Simulation summary

r²SCAN gives Co4NiGe2 in R-3m, #166 ((0001)-plane biaxial strain: -0.75%) (remark: doubtful) an E_strained − E_unstrained of 1.738 meV/atom and an average in-plane normal stress (+ tensile, − compressive) of -3.120 GPa.
HSE06+D3(BJ) gives C7H11NO5 in P-1, #2 (+1% uniaxial strain parallel to [010]) (remark: doubtful: the cell may not be fully relaxed) an E_strained − E_unstrained of -0.061 meV/atom.
PBEsol predicts that tetragonal TiSrO3 (+1.5% biaxial strain in (110), no Poisson relaxation) has an E_strained − E_unstrained of 6.943 meV/atom and an average in-plane normal stress (+ tensile, − compressive) of 6.222 GPa.
PET-OMat-S (machine-learned potential) predicts that Ba3Sr5Mg in Imm2 (+1.5% biaxial strain in the (010) plane, other dimensions held) has an E_strained − E_unstrained of 1.806 meV/atom and an average in-plane normal stress (+ tensile, − compressive) of 0.345 GPa.
PET-MAD-S 1.6 (machine-learned potential) predicts that zinc-blende MgSe in F-43m, #216 (strained +3.38% in shear between [001] and [110]) has an E_strained − E_unstrained of 2.563 meV/atom and a τ of 0.897 GPa.
SevenNet-l3i5 (machine-learned potential) gives Cr2W5 in C2/m (+2.4% biaxial strain in the (010) plane) an E_strained − E_unstrained of 8.815 meV/atom and an average in-plane normal stress (+ tensile, − compressive) of 4.004 GPa.
CHGNet 0.3.0 (machine-learned potential) gives Ga5As2Sb3 in R3m, #160 (+1.5% biaxial strain in (0001), no Poisson relaxation) an E_strained − E_unstrained of 2.668 meV/atom and an average in-plane normal stress (+ tensile, − compressive) of 0.999 GPa.
CHGNet 0.3.0 (machine-learned potential) predicts that β1-AlCu3 (+0.5% uniaxial strain parallel to [111]) has an E_strained − E_unstrained of 0.142 meV/atom and a uniaxial tensile stress (negative in compression) of 0.706 GPa.
MACE-MPA-0 (machine-learned potential) predicts that Mn3B4 in Immm, #71 ((100)-plane biaxial strain: -1.6%) has an E_strained − E_unstrained of 7.534 meV/atom and an average in-plane normal stress (+ tensile, − compressive) of -10.11 GPa.
PBEsol predicts that Hg5Se4Te in R3m (+3% biaxial strain in the (0001) plane, other dimensions held) has an E_strained − E_unstrained of 17.36 meV/atom and an average in-plane normal stress (+ tensile, − compressive) of 2.896 GPa.
LAK gives Sn3SeTe2 in P-3m1, #164 (-0.5% uniaxial strain parallel to [0001]) an E_strained − E_unstrained of 0.128 meV/atom and a uniaxial tensile stress (negative in compression) of -0.237 GPa.
MACE-MPA-0 (machine-learned potential) predicts that BaPbHf2O6 in Pmm2 (+4.5% shear strain between [001] and [010]) has an E_strained − E_unstrained of 6.987 meV/atom and a τ of 3.356 GPa.
PBEsol gives a 2D sheet of USbAsO6 (+2% equibiaxial in-plane strain) an E_strained − E_unstrained of 3.941 meV/atom and an average in-plane stress σ2D (+ tensile, − compressive) of 1.249 N/m.
SevenNet-0 (machine-learned potential) predicts that Ga2NbV2 in P4/mbm, #127 (under uniaxial strain of -2.4% in the [110] direction, other dimensions fixed) (remark: doubtful: it relaxed to a cell whose proportions differ from the given one's by over 8%) has an E_strained − E_unstrained of 5.867 meV/atom and a uniaxial tensile stress (negative in compression) of -5.343 GPa.
rev-vdW-DF2 gives BiBr3 in P21/c (+1% uniaxial strain along [010], other dimensions held) an E_strained − E_unstrained of 0.130 meV/atom and a uniaxial tensile stress (negative in compression) of 0.218 GPa.
PBEsol gives zircon (ZrSiO4) ((110)-plane biaxial strain: +1%) an E_strained − E_unstrained of 2.110 meV/atom and an average in-plane normal stress (+ tensile, − compressive) of 3.129 GPa.
HSE06 gives CoPSe in P21/c, #14 ((100)-plane biaxial strain: +2.4%) (remark: doubtful: two programs disagree under PBEsol) an E_strained − E_unstrained of 17.75 meV/atom.
r2SCAN+SOC gives wurtzite ZnPo (+3% biaxial strain in (0001), no Poisson relaxation) an E_strained − E_unstrained of 15.30 meV/atom and an average in-plane normal stress (+ tensile, − compressive) of 2.368 GPa.
r²SCAN gives Ni3PtFe3Mn in Cm, #8 (strained +2.4% in shear between [010] and [001]) (remark: not the ground state; doubtful) an E_strained − E_unstrained of 1.661 meV/atom and a τ of 1.797 GPa.
SevenNet-0 (machine-learned potential) predicts that RuZrSi in Pnma, #62 (-2.4% uniaxial strain parallel to [001]) has an E_strained − E_unstrained of 2.491 meV/atom and a uniaxial tensile stress (negative in compression) of -1.978 GPa.
PET-OMat-S (machine-learned potential) gives In2Rh4HfSi in P4/mmm, #123 ((001)-plane biaxial strain: +2%) an E_strained − E_unstrained of 6.534 meV/atom and an average in-plane normal stress (+ tensile, − compressive) of 2.915 GPa.
GFN1-xTB (tight binding) predicts that GaInAs2 in P3m1, #156 ((10-10)-plane biaxial strain: +0.8%) has an E_strained − E_unstrained of 1.011 meV/atom and an average in-plane normal stress (+ tensile, − compressive) of 0.809 GPa.
MACE-MPA-0 (machine-learned potential) gives Mo3WNb3 in Fmm2, #42 (under uniaxial strain of -2.25% in the [010] direction, other dimensions fixed) an E_strained − E_unstrained of 10.68 meV/atom and a uniaxial tensile stress (negative in compression) of -9.304 GPa.
PET-OMat-S (machine-learned potential) gives Cr3V2 in I4/mmm, #139 ((001)-plane biaxial strain: -1%) an E_strained − E_unstrained of 3.227 meV/atom and an average in-plane normal stress (+ tensile, − compressive) of -4.314 GPa.